DFT results

compound; system; method; remark; result
TiI adsorbed on the Al-terminated (110) surface of γ-TiAl; -; rev-vdW-DF2; this method missed its lab check; formation energy (against Ti(s), HI(g) and H2(g)) -1.72 eV
CH3C(O)CCHC(CCH)CH(C)CH2 on Ru(10-15); -; RPBE//rev-vdW-DF2; the same calculation in rev-vdW-DF2 missed its lab check; formation energy (against CH4(g), H2O(g) and H2(g)) 12.88 eV
NHN on Ir(111); -; r2SCAN+rVV10//rev-vdW-DF2; the same calculation in rev-vdW-DF2 missed its lab check; formation energy (against NH3(g) and H2(g)) 1.68 eV
an interstitial N2 molecule in amorphous Ga-Zn oxide (Ga:Zn = 5:1); at a site beside a void where it rests at charge 0 as an N2 molecule, with N bonded to no metal, and N bonded to Zn at 2.44 Å, Fermi level at the conduction band minimum, against N2 gas; HSE06 (relaxed in HSE06); "a learned potential made the glass; not checked against measurements; without dispersion; one site in one model"; formation energy (charge 0) 2.05 eV